Computed values

MgFePt₆ (Fm-3m, No. 225) / r2SCAN / calculated bandgap energy 0.0 eV
chondrodite (Mg₅Si₂O₈F₂) / HSE06 / calculated bandgap energy 7.0 eV